Simulation summary

1. near-interfacial V_O defect with one N atom added, a-Al₂O₃ on a-InGaZnO₄, 6.4 Å into the amorphous InGaZnO4 from interface 1: hybrid DFT (HSE06) (remark: one site in one model; the glass itself may hold the carrier; includes a wider rearrangement of the stack; this method missed its lab check) thermodynamic transition level ε(+3/+2) relative to the valence band maximum of amorphous InGaZnO₄ 2.05 eV, thermodynamic transition level ε(+2/-1) relative to the valence band maximum of amorphous InGaZnO₄ 2.35 eV
2. oxygen vacancy with 2 incorporated chlorine atoms near the interface of amorphous SiO₂ on amorphous InGaZnO₄, 0.8 Å into the amorphous InGaZnO4 from interface 1: DFT (r2SCAN) (remark: one site in one model; a metastable level in HSE06; includes a wider rearrangement of the stack; the same calculation in HSE06 missed its lab check) thermodynamic transition level ε(+1/0) relative to the valence band maximum of amorphous InGaZnO₄ 0.25 eV